Compound; Symmetry; System; Method; Remark; Result
Ga₅RuSc; No. 123; -; DFT-r2SCAN; -; density of states within about 0.4 eV of the Fermi energy 0.349 states/eV per atom
Nb₃TiC₂N₂; No. 139; -; DFT-r2SCAN; -; density of states within about 0.4 eV of the Fermi energy 0.406 states/eV per atom
VYGe; No. 129; (100) surface, film thickness 9.6 Å; PBEsol+DMFT; -; "largest long-lived d-shell local moment in the paramagnetic state 0.906 μ_B; highest instantaneous on-site magnetic moment of the d electrons 2.204 μ_B; quasiparticle mass enhancement factor m*/m_b 1.323"
Al₂Ni₃; No. 43; Pd substituting for Ni (site 1 of 2), sublattice concentration 1/18; DFT (LDA); doubtful: it includes the strain energy of another functional's geometry; ΔE_sub -0.21 eV
Pt₄La₃Ge₄; No. 71; neutral Ge-site vacancy (5-fold site), 33-atom supercell, referenced to the pure elements; DFT-HSE06; doubtful: it includes the strain energy of another functional's geometry; E_f 2.40 eV
NiY₆Br₁₀; No. 2; (001) surface, film thickness 8.3 Å; DFT-HSE06; -; theoretical band gap 1.22 eV
Zr₃SSe₅; No. 157; two-dimensional (2D) nanosheet, 1L; DFT (LDA); doubtful; valence band maximum below the vacuum level 6.05 eV
Sn2SiGeTe6; P31m; -; rev-vdW-DF2; -; "density of states within about 0.4 eV of the Fermi energy 0.362 states/eV per atom; E_mix (ref. SnSiTe₃ and SnGeTe₃, both P3̄1m) 1.296 meV atom⁻¹"
Al₂Ba₃GeSi; -; (100) slab, ca. 11 Å thick, in the ordered crystal's own setting, outermost Al sites occupied by Mg; DFT-HSE06; -; theoretical band gap 0.00 eV
CuBa₂LiP₂; No. 187; (112̄0) surface, film thickness 8.6 Å; HISS; -; valence band maximum below the vacuum level 3.40 eV
ordered In₀.₅Al₀.₅P₀.₂₅Sb₀.₇₅; No. 8; (010) surface, film thickness 4.4 Å; HSEsol; -; electron affinity χ 3.51 eV
Ti₃C₂O; No. 12; -; DFT-HSE06; -; density of states within about 0.4 eV of the Fermi energy 0.253 states/eV per atom
Ni2PtF8; C2/m; (001) surface, 12.5 Å film; DFT-HSE06; not the ground state; "average nearest-neighbor distance ⟨d_NN⟩ 1.942 Å; slab thickness between the outermost nuclei 10.97 Å; separation of the closest pair of atoms 1.895 Å"
Ga₂PdRhLa; No. 129; (100) surface, film thickness 6.5 Å; r2SCAN+SOC; -; surface energy per unit area 1.30 J m⁻²
Ni₂LiSi; No. 225; (110) surface, film thickness 7.7 Å; HISS; doubtful: it includes the strain energy of another functional's geometry; surface energy per unit area 1.30 J m⁻²
WMoC; P-3m1; (10-10) surface, 7.9 Å film; v2-sregTM; -; density of states within about 0.2 eV of the Fermi energy 0.664 states/eV per atom
K2ZnO2; Ibam; neutral Kr interstitial, 30-atom cell; DFT-r2SCAN; -; displacement d_max of the most displaced host atom 2.126 Å
Ti₁₄AgZn₁₃O₄₂; No. 146; -; PBEsol+U; -; highest spin magnetic moment among all atomic sites 0.385 μ_B
SnFe₂U₂; No. 127; -; DFT-HSE06; -; density of states within about 0.2 eV of the Fermi energy 0.327 states/eV per atom
SnSrLi₂Se₄; No. 121; Na substituting for Li, sublattice concentration 1/8; DFT-HSE06; -; "theoretical maximum gap around the Fermi energy 2.674 eV; theoretical energy gap between occupied and unoccupied states 2.674 eV"
In₄GeS₃; No. 59; Au substituting for Ge, sublattice concentration 1/4; DFT-r2SCAN; -; "lattice parameter a 5.624 Å; lattice parameter b 8.966 Å; c 8.365 Å; mean dopant–neighbour distance over the 5 closest atoms 2.672 Å; lattice volume change on a per-atom basis 0.660 %"
KTlS; P21/m; -; DFT-PBEsol; without LO-TO splitting; highest Γ-point phonon frequency 207 cm-1
AuPd₂Ba₄; No. 166; -; MS-PBEl; -; density of states within about 0.4 eV of the Fermi energy 0.592 states/eV per atom
V₃TiO₈; No. 71; -; PET-OMat-S (machine-learned potential); -; E_mix (ref. VO₂ and TiO₂, both P42/mnm) 10.41 meV atom⁻¹
In2S3; R-3c; Bi substituting for S, 1 in 18; DFT-HSE06; doubtful: it includes the strain energy of another functional's geometry; ΔE_sub 2.85 eV
CdGeN2; I-42d; Zn substituting for Cd, 1 in 10; DFT-r2SCAN; -; ΔE_sub -0.58 eV
half-Heusler CdNaAs; -; -; DFT (LDA); -; K_0 52 GPa
Mg2ScNbO6; R3; -; DFT-r2SCAN; -; "lattice parameter a 5.202 Å; c 14.05 Å"
Y3TaPt12; P4/mmm; neutral Pt-on-Y antisite (site 2 of 2), 32-atom cell; vdW-DF3-opt2; -; density of states within about 0.4 eV of the Fermi energy 0.639 states/eV per atom
YZrGe; P4/nmm; (100) surface, 4.1 Å film; r2SCAN+SOC; doubtful: it includes the strain energy of another functional's geometry; surface energy per unit area 1.47 J m⁻²
Ge₂Si₂C; No. 44; -; OFR2; -; density of states within about 0.2 eV of the Fermi energy 0.085 states/eV per atom
RhIr₃; No. 12; neutral Ir-site vacancy (site 2 of 3), 32-atom supercell, Ir-rich conditions; DFT-HSE06; doubtful: it includes the strain energy of another functional's geometry; E_f 2.02 eV